| Crystal | Space group | Case | Functional | Calculated direct gap E_g,dir [eV] |
|---|---|---|---|---|
| Al4InGaP4As2 | Cm, No. 8 | +4.5% strain along [001], no Poisson relaxation | HSE06 | 2.155 |